{"compound": "CCr5Ge3", "space_group": "P63/mcm, no. 193", "method": "r2SCAN meta-GGA", "Curie–Weiss temperature [K]": -318}
{"compound": "Ca2CoGe4Pt3", "space_group": "P-4m2, no. 115", "method": "r2SCAN meta-GGA", "EFG V_zz (Co) [×10²¹ V/m²]": -2.34}
{"compound": "LaO9V3", "space_group": "P21/m, no. 11", "system": "Cr substitutional on vanadium, site 4f at 0.44 0.57 0.3, in the growth that favours it most", "method": "r2SCAN with HSE06 band edges", "energy of defect formation with the Fermi level at the gap centre [eV]": 1.40}
{"compound": "Co5NiGa6", "space_group": "Cmmm", "method": "r2SCAN with spin–orbit coupling", "MAE/V [MJ/m³]": 0.086, "magnetocrystalline anisotropy (MCA) [meV per magnetic atom]": 0.015}